Calculated properties

DFT-r2SCAN gives interstitial H (H_i) in rutile SnO2 (#136) (charge state +1) (remark: such values missed their lab check, which had only other elements) an initial-state ΔBE(Sn 3d) vs. defect-free crystal (single atom at r = 2.4 Å from defect center) of 0.56 eV, an initial-state chemical shift of the Sn 3d binding energy with respect to the defect-free host, averaged over 2 atoms located 2.6 Å from the center of the defect of 0.63 eV, an initial-state ΔBE(Sn 3d) vs. defect-free crystal (single atom at r = 2.7 Å from defect center) of 0.37 eV and an initial-state chemical shift of the Sn 3d binding energy with respect to the defect-free host, averaged over 2 atoms located 3.3 Å from the center of the defect of 0.31 eV.